{"compound": "MgTiCuZn", "space_group": "F-43m", "method": "hybrid DFT (HSE06)", "remark": "without LO-TO splitting", "top zone-centre optical mode [1/cm]": 286}
{"compound": "AuSn₂", "space_group": "Pnnm, no. 58", "method": "PET-OMat-S (machine-learned potential)", "remark": "without LO-TO splitting", "top zone-centre optical mode [1/cm]": 147}
{"compound": "Y₂ScZrP₄", "space_group": "P2/m, no. 10", "method": "WC", "N(E) within ~0.2 eV of EF [states/eV per atom]": 0.229}
{"compound": "Co₂Mn₃O₈", "space_group": "P6₃mc, no. 186", "method": "hybrid DFT (HSE06)", "remark": "not the ground state; doubtful: the cells may be in different spin or electronic states, so their differences needn't come from the stated change", "maximum spin magnetic moment on a single atom [μB]": 2.651}
{"compound": "NiAu₂Zn", "space_group": "P4/mmm, no. 123", "method": "hybrid DFT (HSE06)", "average volume per atom [Å³/atom]": 14.8}
{"compound": "FePtNi₁₀", "space_group": "C2/m, no. 12", "system": "uniaxial strain ε = -0.8% along [010]", "method": "DFT (r2SCAN)", "average volume per atom [Å³/atom]": 11.1}
{"compound": "Rb2RuO2Cl4", "space_group": "I4/mmm", "method": "MACE-MPA-0 (machine-learned potential)", "remark": "without LO-TO splitting", "top zone-centre optical mode [1/cm]": 892}
{"compound": "PbZn3Se2Te2", "space_group": "Amm2", "method": "evGW0@r²SCAN", "calculated bandgap [eV]": 1.65}